DFT results

With RPBE//rev-vdW-DF2, we obtain for the reaction Ni(CH2CHCH2)(Cp)* → Ni(CH2CCH2)(Cp)* + H* on Si-terminated NiSi2(111) precovered with 5.2 CH2CHCH2 per nm² (1.15 nm² cell) (remark: the layer has a lower arrangement that the search missed; the surface itself rearranges; counts from the reactant's rearranged layer; the top may be too high, as its layer is in a higher form than the reactant's; the search may have missed a lower arrangement of the layer) a transition-state energy relative to the gas-phase reactant of 3.95 eV.

Calculations on N2H4* → NH2NH* + H* on Ru(0001) precovered with 1.3 hfac nm⁻² (1.59 nm² cell, hfac: hexafluoroacetylacetonate) with r²SCAN+rVV10//rev-vdW-DF2 (remark: the same calculation in rev-vdW-DF2 missed its lab check on clean surfaces' barriers; any barrier to entering the layer is left out) yield a transition-state energy relative to the gas-phase reactant of -1.38 eV.

With optB88-vdW//rev-vdW-DF2, we obtain for the reaction cyclo[C(CH3)(SiI3)CHCHCHCH]* → (MeCp)* + SiI3* on Sc/Si-terminated ScSi(010) (axes c < a < b) (remark: the same calculation in rev-vdW-DF2 missed its lab check; it probably has a faster way to split; only an estimate, as no saddle converged; a reactant or product has no intact minimum) a transition-state energy relative to the gas-phase reactant of -1.96 eV.

With RPBE//rev-vdW-DF2, we obtain for *Rh(CH2CHCH2)(CO)2 → *Rh(CH2CHCH)(CO)2 + *H on CH2CHCH2*-precovered Rh(211), 1.9 CH2CHCH2* nm⁻² (1.07 nm² cell) a transition-state energy relative to the gas-phase reactant of -0.52 eV and a coverage-induced shift of the transition-state energy from its clean-surface value, both relative to the gas phase of 1.34 eV.

Calculations on the reaction MoCp(CO)2(NO)* → MoCp(CO)(NO)* + CO* on Mo(110) precovered with 4.6 NH per nm² (1.75 nm² cell) with rev-vdW-DF2 (remark: this method missed its lab check on clean surfaces' barriers) yield a transition-state energy relative to the gas-phase reactant of -4.93 eV and a coverage-induced shift of the transition-state energy from its clean-surface value, both relative to the gas phase of 0.65 eV.

Calculations on the reaction SiH3Cl* → SiH2Cl* + H* on Si-terminated tetragonal MoSi2(112) precovered with 4.0 PF3 per nm² (1.24 nm² cell) with rev-vdW-DF2 (remark: this method missed its lab check on clean surfaces' barriers; the layer has a lower arrangement that the search missed; the search may have missed a lower arrangement of the layer) yield a transition-state energy relative to the gas-phase reactant of 0.08 eV and a coverage-induced shift of the transition-state energy from its clean-surface value, both relative to the gas phase of 0.09 eV.

Calculations on Ir(acac)(CO)2* → Ir(CH3C(O)CC(CH3)O)(CO)2* + H* on Ir(211) with 4.4 preadsorbed Al atoms per nm² (1.82 nm² cell, acac: acetylacetonate) with rev-vdW-DF2 (remark: this method missed its lab check on clean surfaces' barriers; only an estimate, as no saddle converged) yield a transition-state energy relative to the gas-phase reactant of -3.78 eV and a coverage-induced shift of the transition-state energy from its clean-surface value, both relative to the gas phase of -0.46 eV.

Calculations on the reaction Sc(Me-amd)Cp2* → Sc(CH3NC(CH3)NCH2)Cp2* + H* on Al/Sc-terminated Al3Sc(111) precovered with 3.4 C2H5 per nm² (2.03 nm² cell, Me-amd: N,N'-dimethylacetamidinate) with RPBE//rev-vdW-DF2 yield a transition-state energy relative to the gas-phase reactant of 2.24 eV.